ωB97X-D3(BJ) gives gaseous Ru(CO)3(NH3)⁻ (doublet, anion of: amminetricarbonylruthenium) a widest C–Ru–N angle of 149 degrees.